{"compound": "Sc8P3I3", "space_group": "C2/m", "system": "-1% strain applied along the [001] axis", "method": "SevenNet-0 (machine-learned potential)", "volume [Å³/atom]": 24.1}